Calculated properties

When V_{Al}^{0} in AlNaO8W2 (space group P2/c) is calculated with r²SCAN+U, the change in net spin moment caused by a single vacancy is 1 μB.
When V_{N}^{0} in Hf3N2Ta (space group P2_1/m) is calculated with DFT (r2SCAN), the change in net spin moment caused by a single vacancy is 0.00 μB.
When v_{O}^{0} in tetragonal scheelite BiO4V is calculated with hybrid DFT (HSE06), the change in net spin moment caused by a single vacancy is 0.00 μB.
We ran r²SCAN+U on V_{Fe}^{0} in C6Ca3Fe2MgO18 (space group P-1) and found that its change in net spin moment caused by a single vacancy is 4 μB.
When V_{S}^{0} in Al2Ba4S5Te2 (space group P4/mbm) is calculated with DFT (r2SCAN), the change in net spin moment caused by a single vacancy is 0.00 μB.
When V_{O}^{0} in Er2O7Ti2 pyrochlore is calculated with DFT (r2SCAN) (remark: 4f moments left out), the change in net spin moment caused by a single vacancy is 0.00 μB.
We ran DFT (r2SCAN) on V_{W}^{0} in LaO8RbW2 (space group C2/m) and found that its change in net spin moment caused by a single vacancy is 0.00 μB.
We ran r²SCAN+U on V_{O}^{0} in CoO6Si2Zn (space group C2/c) and found that its change in net spin moment caused by a single vacancy is 0.00 μB.
When V_{S}^{0} in GeSY2 (space group R-3m) is calculated with DFT (r2SCAN), the change in net spin moment caused by a single vacancy is 0.00 μB.
We ran DFT (r2SCAN) on a neutral S vacancy in CuHg2AlS4 (space group I-4) and found that its change in net spin moment caused by a single vacancy is 0.00 μB.
When V_{O}^{0} in Nb5O17Ra5 (space group Immm) is calculated with DFT (r2SCAN), the change in net spin moment caused by a single vacancy is 0.00 μB.
We ran r²SCAN+U on a neutral V vacancy in Mg6VO8 (space group Fm-3m) and found that its change in net spin moment caused by a single vacancy is -5 μB.
We ran DFT (r2SCAN) on a neutral Ni vacancy in Co2Ni13 (space group P-1) and found that its change in net spin moment caused by a single vacancy is -0.48 μB.
We ran r²SCAN+rVV10 on V_{Zn}^{0} in Ge2P3SbZn2 (space group C2) and found that its change in net spin moment caused by a single vacancy is 0.69 μB.
We ran DFT (r2SCAN) on a neutral Ga vacancy in Y3RhGa3 (space group Cmcm) and found that its change in net spin moment caused by a single vacancy is 0.00 μB.
When V_{Cd}^{0} in Be4CdTe5 (space group I-4m2) is calculated with r²SCAN+rVV10, the change in net spin moment caused by a single vacancy is 0.00 μB.